Q: What does r²SCAN + Kubo-Greenwood on PBEsol geometries give for NiSi in the amorphous state (melt-quenched, static structure) (remark: this method missed its lab check on glasses; a learned potential made the glass)?
A: The residual resistivity ρ0 is 171 μΩ cm.

Task: estimate the PBE0-D3(BJ) result for gaseous PMe2(SiH3).
Answer: P-C bond length (central atom to ligand) 1.851 Å, P-Si bond length (central atom to ligand) 2.246 Å, intrinsic atomic orbital partial charge on the central phosphorus 0.27 e and QTAIM charge on the central P 0.42 e